| crystal | space group | case | theory | remark | result |
|---|---|---|---|---|---|
| GeNiPd(1 0 0) surface | P4/nmm, tetragonal | 3.6 Å slab | RPBE | - | work function 4.44 eV |
| NbO8TaY2 | P1, triclinic | - | PBEsol | - | mean electron mass 1.48 m_e |
| As2Cd2Sr | P-3m1, trigonal | v(Cd)^0 center, biaxial ε∥ = +1.2%, (0001) plane in the ordered lattice's basis, cell size 30 atoms | PBE+D4 | doubtful: the moment doesn't fit the electron count, so bands are partly filled on this k-mesh | net spin moment of the cell 0.546 μB; largest spin moment on one atom 0.108 μB |
| β-trisilicon tetranitride | P63/m, hexagonal | v(N)^0 center (site 2 of 2), 42-atom cell, Si-rich growth conditions | PBEsol | - | defect formation energy 3.46 eV |
| CaSi (calcium monosilicide) | - | thin film exposing the (001) face, ca. 10 Å thick, outermost calcium exchanged for scandium | PBEsol | - | work function 3.77 eV |
| S2Sb2SnTe2 | - | S(Te)^0 center (next to 3 Sb) in a sheet, in-plane strain εxx = εyy = -0.5%, 28 atoms per cell | PBE | doubtful | ionization energy 4.56 eV |
| Al2As2GaP | I-4m2, tetragonal | - | GFN1-xTB (tight binding) | - | volume 22.2 Å³/atom |
| Ru4GeSi | Pmn21 | - | PBEsol | - | volume 13.2 Å³/atom |